## (-111)-oriented monoclinic HfO2 after surface hydroxylation (2.3 × 10¹⁴ terminal and 2.3 × 10¹⁴ bridging OH groups/cm²), Hf atom (in Br2Hf; bonded to 2 Br, and to 3 O of the surface) of the adsorbed product of the step O-H* + O-HfBr3* → (O)2HfBr2* + HBr (earlier: HfBr4 binds at O-H and loses Br as HBr), θ = 0.76 nm⁻²
PBEsol ΔSCF on r²SCAN+rVV10 geometries results
remark: its lab check passed, but had no case like this; its calibration, in a metal, may not carry over; the product may have lower forms; less sure for a transition metal in a compound
Hf 4f7/2 binding energy (referenced to the vacuum level of the adsorbate-free surface, calibrated to one measured line): 20.89 eV